chlorinated α-Al2O3(0001), with 5.1 terminal Cl and 5.1 bridging OH per nm², recoil ejection of AlCl from the surface, kick along the outward normal to the group fragment of 1 Al and 1 Cl as a whole, which has 3 Al-O bonds to the surface and whose Al lies 2.09 Å below the highest atom, 1.37 nm² cell at 0 K, one trajectory after a recoil of 20.64 eV / r2SCAN molecular dynamics / force pulling the fragment of 1 Al and 1 Cl back (at 6.78 fs) 6.40 eV/Å / force pulling the fragment of 1 Al and 1 Cl back (at 13.74 fs) 7.80 eV/Å / force pulling the fragment of 1 Al and 1 Cl back (at 21.14 fs) 7.39 eV/Å / force pulling the fragment of 1 Al and 1 Cl back (at 30.76 fs) 4.48 eV/Å / force pulling the fragment of 1 Al and 1 Cl back (at 41.26 fs) 2.21 eV/Å / force pulling the fragment of 1 Al and 1 Cl back (at 53.26 fs) 1.02 eV/Å